Computed values

Formula, Space group, System, Functional, Remark, Result
unpassivated clean GaN(10-10) surface, -, "reaction N2H4(g) → NH2* + NH2* (dissociative adsorption; NH2 goes to the Ga atom and NH2 to the N atom) at two top atoms that surface each other across a trough (bare Ga and bare N), 1.32 nm² cell", r2SCAN+rVV10, this method missed its lab check on barriers, "surface reaction barrier from the adsorbed reactant, E_act 2.47 eV; energy of the transition state above the separated reactants 0.29 eV; activation energy for the back reaction 1.99 eV"
MgO, -, "Pt on the Mg site (Pt_Mg), charge +2, no free-carrier scattering, 1e20 defects/cm³", r2SCAN + T-matrix and Boltzmann transport, this method missed its lab check on dopants that give free carriers; the defect's scattering is probably a little low, lattice thermal conductivity at room temperature with a boundary scattering length of 20 nm 15.9 W/m-K; lattice thermal conductivity at room temperature with a boundary scattering length of 100 nm 23.3 W/m-K; lattice thermal conductivity at room temperature with a boundary scattering length of 1000 nm 29.4 W/m-K
InGaZnO4, P2/m, "Ag on Ga's site, with its cations ordered, in its lowest form at each charge", HSE06, the supercell may bias an open shell's anisotropy; not checked against measurements, "change in defect formation energy at -1.5% volumetric strain under hydrostatic deformation, charge state +1, Fermi level at the VBM 143 meV; change in defect formation energy at +1.5% volumetric strain under hydrostatic deformation, charge state +1, Fermi level at the VBM -146 meV; strain-induced shift in formation energy under -2% in-plane biaxial strain on (001), q = +1, E_F = E_VBM 125 meV; strain-induced shift in formation energy under +2% in-plane biaxial strain on (001), q = +1, E_F = E_VBM -113 meV; strain-induced shift in formation energy for charge state q = +1 with E_F at the valence band maximum, uniaxial stress along [100], ε = -1% -16 meV; strain-induced shift in formation energy for charge state q = +1 with E_F at the valence band maximum, uniaxial stress along [100], ε = +1% 12 meV"
Al0.5Ga0.5N coherently grown on (0001)-oriented GaN, -, N atom (bonded to 2 Al at 1.91 Å and 2 Ga at 1.97 Å; 1.0 Å into the Al0.5Ga0.5N from the interface at the Ga face (0001) of GaN) in a stack, HSE06, one small model of the interface; the alloy is an ordered stand-in, ground-state intrinsic atomic orbital charge q_IAO of N -0.96 e